Computed values

trigonal Si3H (#164), atomically thin sheet, 1 layer thick by r²SCAN (remark: doubtful: it includes the strain energy of another functional's geometry) -> formation energy 0.03 eV/atom
Rb2AgInCl6 double perovskite (Fm-3m) by SCAN (remark: doubtful: it includes the strain energy of another functional's geometry) -> formation energy -1.61 eV/atom
hexagonal lithium iodate by WC (remark: doubtful: it includes the strain energy of another functional's geometry) -> formation energy -0.89 eV/atom [measured: formation enthalpy = -120.31 kcal/mol, or -1.0434 eV/atom (298 K)]
tetragonal ordered Cs0.25K0.5Na0.25 (#123) by MACE-MPA-0 (machine-learned potential) -> formation energy 0.02 eV/atom